Simulation summary

1. iron(III) bromide (FeBr3) [#1]: r2SCAN+U+rVV10 distance to the next valence band of its spin 0.03 eV
2. Li4Tb3SbS8 [#166]: r²SCAN (remark: 4f levels left out) energy above hull 14 meV/atom, density 4.45 g/cm³, formation energy with spin-orbit coupling -1.765 eV/atom
3. ZrTa [#129]: r²SCAN bulk modulus 123 GPa
4. RhUS3 [#62]: r²SCAN sizes of spin moments (with spin-orbit coupling, U) 1.82 μB
5. Ti4Cu2In5 [#10]: r²SCAN elastic constant (C46) 2.5 GPa
6. Ti3NbIn2 [#164]: r²SCAN hydrostatic bulk modulus 119 GPa
7. Sr2AuO2F [R-3m]: r²SCAN mean Bader basin volume (Sr) 17.9 Å³, mean Bader basin volume (Au) 31.1 Å³, mean Bader basin volume (O) 15.6 Å³, mean Bader basin volume (F) 16.3 Å³
8. LaGa2Al2 [#139]: r²SCAN electrons per atom (filled shells, Ga 4p) 2.2, band centre from the Fermi level (filled shells, Ga 4p) -3.32 eV, electrons per atom (filled shells, Al 3p) 1.9, band centre from the Fermi level (filled shells, Al 3p) -4.04 eV
9. MgPd6Au2 [#136]: r²SCAN nearest neighbours (Mg–Pd) 2.80 Å, nearest neighbours (Pd–Au) 2.80 Å, nearest neighbours (Pd–Pd) 2.80 Å
10. TlRe3Se4Cl2 [P-1]: HSE computed band gap 2.19 eV
11. silver vanadium phosphorus oxide (Ag2VO2(PO4)) [#12]: r²SCAN hydrostatic bulk modulus 69.3 GPa
12. Mo2Fe [#140]: r²SCAN interband ε2 (0.5 eV) 109, interband ε2 (0.75 eV) 81, interband ε2 (1 eV) 57, interband ε2 (1.25 eV) 46, interband ε2 (1.5 eV) 41, interband ε2 (2 eV) 35
13. LiCa2Pt4Ge3 [P-4m2]: r²SCAN states at Fermi level with spin-orbit coupling 0.53 per eV per atom
14. scandium carbodiimide (Sc2(CN2)3) [#12]: r²SCAN electron effective mass 0.89 electron masses
15. CsBeH3 [#12]: r²SCAN energy above hull 0.0 meV/atom, cohesive energy 2.62 eV/atom, density 2.84 g/cm³
16. TcSbO2F8 [P21/c], 121Sb Mössbauer spectrum: r2SCAN+rVV10 isomer shift against InSb (Sb) 9.78 mm/s, quadrupole coupling (Sb) -8.24 mm/s, field gradient Vzz (Sb) 18.8 ×10²¹ V/m², field gradient's asymmetry (Sb) 0.03
17. Ba5MgZn4 [P4/mmm]: r²SCAN plasma frequency 4.03 eV, rms Fermi velocity 5.55 ×10⁵ m/s, resistivity times mean free path 17.5 ×10⁻¹⁶ Ω m², lowest plasma frequency 3.69 eV, highest plasma frequency 4.19 eV, resistivity times mean free path along best axis 15.8 ×10⁻¹⁶ Ω m²
18. Ba5Ge3F [#140]: r²SCAN mean interband ε2 from 800 to 2500 nm 5.2
19. Ag3Au3In [#176]: r²SCAN formation energy -0.08 eV per atom
20. Sr6Ni2RuO12 [#12]: r2SCAN+U electrons per atom (filled shells, Ni 3d) 8.0, band centre from the Fermi level (filled shells, Ni 3d) -3.60 eV, electrons per atom (filled shells, Ru 4d) 5.5, band centre from the Fermi level (filled shells, Ru 4d) -4.56 eV, electrons per atom (filled shells, O 2p) 5.1, band centre from the Fermi level (filled shells, O 2p) -2.24 eV
21. Cs2LiEuBr6 [#225], Mössbauer signal from 151Eu nuclei: r2SCAN+rVV10 isomer shift against EuF3 (Eu) -1.2 mm/s
22. weberite-type La3TaO7 [#63]: GW (G0W0 from r2SCAN) computed band gap 5.79 eV; vs expt.: band gap = 4.6 eV (orthorhombic weberite)
23. ordered CsCd0.5Zn0.5P [#72]: r2SCAN+rVV10 shifted to the HSE06 gap refractive index at long wavelengths 2.80, electronic permittivity 7.85, refractive index at 589 nm 3.27, birefringence at long wavelengths 0.238, birefringence at 589 nm 0.488, onset of direct absorption at 1 per μm 1.84 eV
24. Ti3FeRh2Al3 [#189]: r²SCAN electrons per atom (filled shells, Al 3p) 2.4, band centre from the Fermi level (filled shells, Al 3p) -3.44 eV
25. Y2PtSe [#166]: r²SCAN colour CIELAB (L*) 59, colour CIELAB (a*) 13, colour CIELAB (b*) 8, colour CIELAB (C*) 15
26. TiTa3B4 [Pmm2]: r²SCAN computed band gap with spin-orbit coupling 0.00 eV
27. Sc3CuSi2 [#62]: r²SCAN volume 18.4 Å³ per atom
28. Y2TiIr4P3 [#115]: r²SCAN absorption of a small sphere in water (400 to 700 nm) 8.3 μm²/μm³, absorption of a small sphere in water (700 to 1350 nm) 5.2 μm²/μm³
29. Ba3Y2UO9 [P-3m1]: r2SCAN shifted to the HSE06 gap refractive index at long wavelengths 1.96, electronic permittivity 3.84, refractive index at 589 nm 2.00, birefringence at long wavelengths 0.011, birefringence at 589 nm 0.013, Abbe number 35
30. Fe2VBr8 [#12]: r2SCAN+U+rVV10 mean spins with what they induce (Fe) 5 μB, mean spins with what they induce (V) 3 μB
31. CsN3S2O4 [#14]: r²SCAN energy above hull 306 meV/atom, cohesive energy 4.00 eV/atom, density 2.72 g/cm³
32. PmRhTeO6 [#163]: r²SCAN (remark: 4f levels left out) computed least direct gap 2.58 eV, computed band gap with spin-orbit coupling 2.50 eV, computed least direct gap with spin-orbit coupling 2.55 eV